Compound  Symmetry  Theory  Bulk elastic modulus [GPa]
Ca3MgSc2Ag6  I4mm  PET-OMAD-S (machine-learned potential)  53